Computed values

TASK run on P on Si's site with added H near the interface of nitrided SiO2 on the polar faces of 4H-SiC, 0.7 Å from interface 1 into the 4H-SiC, Si-face (0001) 4H-SiC in contact with nitrided SiO₂ (remark: one site in one model; a metastable level in HSE06; its depth differs with its charge; the same calculation in HSE06 missed its lab check) finished: defect level (+2/+1) above EV of 4H-SiC = 1.32 eV